First-principles data

clean InP(001)-2×4 with mixed dimers, reaction H2Se(g) → SeH* + H* (dissociative adsorption; SeH goes to the In atom and H to the P atom) at the two atoms of one dimer (bare In and bare P), 2.77 nm² cell; r2SCAN+rVV10; length of the new Se-In bond in the product 2.56 Å; length of the new H-P bond in the product 1.42 Å